Simulation summary

BAs (F-43m, cubic), under (001)[100] shear, all other stress components relaxed
functional: RPBE
remark: the same calculation in r2SCAN missed its lab check
ideal shear strength τ_max (first peak of true stress vs. strain): 33.3 GPa